DFT results

At the r2SCAN+rVV10 level, Sr8AuN4 in R-3m shows a density of 4.34 g/cm³, an energy above competing phases of -2 meV/atom, a cohesive energy of 3.70 eV/atom and a states at Fermi level of 0.22 per eV per atom. According to HSEsol, of the electrons alone, at long wavelengths, Rb₂Sb₄S₇ in No. 14 has a refractive index of 2.645 and a birefringence of 0.592. According to r²SCAN, SrPrCo₄P₄ in No. 123 has a volume of 16.0 Å³ per atom. According to r2SCAN with independent particles and G0W0's gap, InGa3N4 in Cm has a spread of the onset of absorption between polarisations of 0.14 eV, an electronic permittivity by independent particles of 5.31, a limiting solar efficiency of a film 500 nm thick of 13.9 % and an absorption coefficient at 589 nm of 0.00 per μm. According to r2SCAN+DMFT at 600 K with a fixed double counting, paramagnetic, with an assumed rate for phonons, Heusler Co2FeGe in Fm-3m has a resistivity at 600 K by DMFT of 162 μΩ cm and a Seebeck coefficient at 600 K by DMFT of -41 μV/K. According to r²SCAN, PrRu₂SiC in No. 63 has a resistivity at 300 K of a square wire 8 nm wide in r2SCAN, with any correction for spin-orbit coupling of 38.1 μΩ cm, a Drude lifetime of the electrons at 300 K in r2SCAN, with any correction for spin-orbit coupling of 11.5 fs, a phonon-limited resistivity at 77 K by Ziman's formula in r2SCAN, with any correction for spin-orbit coupling of 4.90 μΩ cm, a plasma energy in r2SCAN of 3.37 eV, a rise of the phonon-limited resistivity with temperature at 300 K in r2SCAN, with any correction for spin-orbit coupling of 0.394 % per K and a ratio of the highest to the lowest resistivity by direction in r2SCAN, with any correction for spin-orbit coupling of 2.36. According to r²SCAN, Cu₂MnAl Heusler alloy(111) surface has a surface energy of 1.83 J/m². At the r²SCAN level, ZrCoH₃ in No. 63 shows a formation energy of -0.44 eV per atom. At the r²SCAN level, Ga₂GeTe in No. 122 shows an electronic permittivity by r2SCAN of 13.61. According to HSE, CaB₂C₂ in No. 140 has a calculated band gap of 0.99 eV. According to r²SCAN, La₂ZnMnO₆ in No. 148 has a magnetic moment of 0.00 μB per atom. At the r2SCAN with the gap of HSE06, with independent particles level, Mg2TeO5 in C2/c shows a highest principal long-wave refractive index of 1.82 and an energy of the single oscillator that stands for its dispersion of 10.8 eV. According to r²SCAN, Li₃AgGa in No. 11 has a volume of 15.7 Å³ per atom. According to r²SCAN, Tc₂Si in No. 139 has a volume of 13.2 Å³ per atom. According to linear response in r2SCAN, orthorhombic Y₃Ge₅ has an electron-phonon coupling λ of 0.84. According to perturbation theory (r2SCAN), AgZn₂InTe₄ in No. 121 has an electronic permittivity, as AMSET was given it of 8.7.